pristine monoclinic HfO2(001), surface Hf atom (bonded to 5 O, and to 2 O of the adsorbate; 0.9 Å below the adsorbate-free surface's top heavy atom; one of 2 alike) beside reacted O3 (split into O2 (on Hf) and O (on Hf and O)), adsorption density 0.95 nm⁻² by r²SCAN+rVV10 (remark: the surface is metastable, as it has a lower form; other products may be lower) -> shortest Hf–O bond length 2.02 Å, largest bond length d(Hf–O) 2.22 Å, closest Hf–O contact distance to the adsorbate 2.30 Å, max. Hf-O bond length (substrate-adsorbate) 2.67 Å